Computed values

* otherwise H-covered Si(110), band of the antisymmetric stretch of H bonded to two Si (one mode per cell) at the reacting site after the step SiH3* → SiH* + H2(g) (at two bonded surface atoms (Si-SiH3 and Si-H)), 1.3 nm² cell: rev-vdW-DF2 (remark: not checked against measurements; the product may have lower forms) infrared band strength per cell for out-of-plane polarisation 54 km/mol
* (101) surface of α-cristobalite SiO2 with 4.9 Q³ silanols/nm², band of the N-N stretch of NH2 bonded to Hf and N (mixed with the wag of NH2 bonded to Hf and N; one mode per cell) at the reacting site after the step O-HfCl3* + N2H4 → O-HfCl2(NHNH2)* + HCl (earlier: HfCl4 binds at O-H and loses Cl as HCl), 1.6 nm² surface cell: rev-vdW-DF2 (remark: not checked against measurements; the product may have lower forms) infrared band strength per cell for out-of-plane polarisation 0.3 km/mol
* β-Si3N4(0001) with 6.0 NH2 and 6.0 NH per nm², band of the symmetric C-H stretch of CH3 bonded to Si (2 modes per cell) at the reacting site after the step N-H* + SiMe3Cl → N-SiMe2Cl* + CH4, 1.5 nm² cell: PBEsol (remark: not checked against measurements; the product may have lower forms) infrared band strength per cell for out-of-plane polarisation 2.6 km/mol